| Compound | Symmetry | System | Method | Remark | Result |
|---|---|---|---|---|---|
| 4H-SiC | - | Co substituting for Si, minimum-energy configuration at every charge state | hybrid DFT (HSE06) | the spin is unsure; not checked against measurements | lowest eigenvalue of the elastic dipole tensor in charge state -1, with the Fermi level at the VBM (positive for lattice expansion) 3.1 eV; P_2 (principal elastic dipole components ordered P_1 ≤ P_2 ≤ P_3, positive = expansive), q = -1, E_F = E_VBM 4.9 eV; P_max(q = -1, E_F = E_VBM), largest eigenvalue of the elastic dipole tensor (positive = expansion) 8.5 eV |
| monoclinic HfO2 | P21/c, No. 14 | interstitial Pd atom, in the lowest-lying minimum on its diffusion path | DFT (r2SCAN) | not checked against measurements | P_min (q = 0), lowest principal value of the elastic dipole tensor P_ij (P > 0 for expansion) 8.6 eV; middle principal value of the elastic dipole tensor P_ij at q = 0 (positive = expands the crystal) 12.7 eV; P_1 in the 0 charge state (elastic dipole principal values ordered P_1 ≥ P_2 ≥ P_3, positive for dilatation of the crystal) 17.3 eV |
| hexagonal La2O3 | P-3m1 | Hf on La's site, in its lowest form at each charge | hybrid DFT (HSE06) | not checked against measurements | lowest eigenvalue of the elastic dipole tensor in charge state +1, with the Fermi level at the VBM (positive for lattice expansion) -5.5 eV; P_2 (principal elastic dipole components ordered P_1 ≤ P_2 ≤ P_3, positive = expansive), q = +1, E_F = E_VBM -5.3 eV; P_max(q = +1, E_F = E_VBM), largest eigenvalue of the elastic dipole tensor (positive = expansion) 2.9 eV |
| alpha-quartz SiO2 | - | interstitial H atom paired with F substituting for O, minimum-energy configuration at every charge state | DFT (r2SCAN) | the pair may not be bound; not checked against measurements | lowest eigenvalue of the elastic dipole tensor in charge state -2, with the Fermi level at the VBM (positive for lattice expansion) 1.4 eV; P_2 (principal elastic dipole components ordered P_1 ≤ P_2 ≤ P_3, positive = expansive), q = -2, E_F = E_VBM 5.0 eV; P_max(q = -2, E_F = E_VBM), largest eigenvalue of the elastic dipole tensor (positive = expansion) 5.8 eV |